Compound, Method, Remark, Total dielectric constant (electronic + ionic)
amorphous Zn60Sn40 oxide, r²SCAN, a learned potential made the glass, 14.9